Simulation summary

* discandium trisulfide in #12: PET-OMat-S (machine-learned potential) volume 21.4 Å^3/atom
* SnGeSi in #12, (100) surface, d_slab = 6.2 Å, hydrogen termination: HSEsol computed electronic band gap 1.70 eV
* YScTa2O8 in #3, neutral O-site vacancy (next to 2 Ta and 1 Y), 24-atom supercell, elemental reference states: DFT-LDA (remark: doubtful: it includes the strain energy of another functional's geometry) formation energy 6.73 eV
* In2TeSe in Cm: PBE+D3(BJ) volume 32.0 Å^3/atom
* cubic Laves phase Be2Cu, Ni-for-Cu substitution, 1 of 8 replaced: GGA-PBE substitutional energy -0.69 eV
* In7GaTeSe7 in #156, As-for-Se substitution (site 4 of 7), 1 of 28 replaced: MACE-MPA-0+D3(BJ) (machine-learned potential) substitutional energy 1.45 eV
* SrIn2P2 in #194, (11-20) surface, 4.1 Å thick: GGA-PBE (remark: doubtful: it includes the strain energy of another functional's geometry) surface formation energy 0.63 J/m²
* NiCuAl in #8, (010) surface, 6.8 Å thick: r²SCAN E_vac − EF 4.41 eV
* TiPdSi2 in #31, (010) surface, 11.4 Å thick: GGA-PBEsol surface formation energy 1.06 J/m²
* Zr4TeS3Se4, sheet: HSE (remark: doubtful) valence band maximum below the vacuum level 6.10 eV
* PtCdPb in #216, (110) surface, 9.2 Å thick: GGA-PBEsol mean NN distance 2.758 Å, z_max − z_min of the slab's atomic positions 7.165 Å, shortest interatomic contact 2.695 Å
* SrSi2 in P4132, Pb substituting for Si, 1 in 16: HSE computed energy gap between occupied and unoccupied states 0.117 eV
* rock-salt ZrC in Fm-3m, (001) surface, 11.8 Å film: PET-OMAD-S (machine-learned potential) surface formation energy 1.80 J/m² [lab value: ZrC (Fm-3m): mean surface energy 0.9 J/m²]
* HfTiN2 in #129, C-for-N substitution (next to 5 Hf and 1 Ti), C doping level: 6.25%: r²SCAN density of states N(E) averaged over approximately EF ± 0.4 eV 0.359 states/eV per atom
* Hf2SSe2Te in #8: PBE+D3(BJ) (remark: doubtful) density of states N(E) averaged over approximately EF ± 0.2 eV 0.091 states/eV per atom
* HfZrTiN3 in #156, neutral N-site vacancy (next to 3 Hf and 3 Zr), 24-atom simulation cell: optB88-vdW density of states N(E) averaged over approximately EF ± 0.4 eV 0.389 states/eV per atom